HSE06 on r2SCAN geometries run on am-In2O3, In atom (bonded to 4 O and 1 H; to 5 O without the defect; 1.86 Å from the defect) at interstitial H (charge -1; as H on metal; nearest metals In at 1.8 Å, In at 1.9 Å, In at 2.8 Å, In at 2.9 Å and In at 3.5 Å) (remark: such values missed their lab check, which had only other elements; a learned potential made the glass; usually not the lowest form at this charge) finished: nuclear quadrupole interaction constant C_Q(¹¹⁵In) = -213 MHz
DFT (r2SCAN) run on a-InGaZnO4 at a low density of 4.75 g/cm³, In atom (bonded to 4 O; 2.72 Å from the defect) at interstitial H (charge -1; as a hydroxyl; nearest metals In at 2.6 Å, Zn at 2.7 Å, In at 2.7 Å, Ga at 3.0 Å and Ga at 3.1 Å) (remark: such values missed their lab check, which had only other elements; a learned potential made the glass; metals trap two of the electrons, and in HSE06 such forms are almost never as stable as charge +1; the sign means little, as η is near 1) finished: nuclear quadrupole interaction constant C_Q(¹¹⁵In) = -108 MHz, quadrupolar asymmetry = 0.95